Simulation summary

crystal & system & method & remark & result \\
\hline
clean cobalt (0001) surface & ordered monolayer of the phosphonic acid C6H7O3P (R-PO(OH)2 → RPO3* + H2, R = phenyl), Γ = 4.76 molecules nm⁻², 2/cell & rev-vdW-DF2 & this kind of calculation missed its lab check; such tilts were far too large & average cant angle of the tails, measured from the surface normal 0.5 ° \\
formation of MoO$_2$(SiCl$_2$I)I from MoO$_2$I$_2$ and SiCl$_2$ via gas-phase insertion & - & ωB97M-V//ωB97X-D3(BJ) & - & ratio of the Eckart tunneling-corrected to the uncorrected rate constant for the highest TS at 100 °C 1; ratio of the Eckart tunneling-corrected to the uncorrected rate constant for the highest TS at 200 °C 1; ratio of the Eckart tunneling-corrected to the uncorrected rate constant for the highest TS at 300 °C 1; ratio of the Eckart tunneling-corrected to the uncorrected rate constant for the highest TS at 400 °C 1 \\
SnO2 (P42/mnm) with Nb on 6.25% of the Sn sites (1.7×10²¹ cm⁻³) & periodic array of neutral dopants, at the undoped r2SCAN lattice, no spin-orbit coupling & TASK on r2SCAN geometries & not checked against measurements; dopant states pin the Fermi level, so the carrier count is an estimate & Nb contribution to the conduction band minimum 6.2 %; conduction-band-edge spin splitting ΔE$_c$ (minority − majority) 0.056 eV \\
bare Ru(0001) surface & C atom (in C6H5S; bonded to 2 C and S, and to Ru of the surface) of reacted PhSH (split into C6H5S (on Ru) and H (on Ru)), adsorbed at a surface density of 0.99 × 10¹⁴ per cm² & RPBE ΔSCF on r2SCAN+rVV10 geometries & not checked against measurements; other products may be lower & core-level C 1s binding-energy shift (relative to C bonded to 2 C and S in gaseous PhSH, after adding the adsorbate-free surface's work function) -1.49 eV \\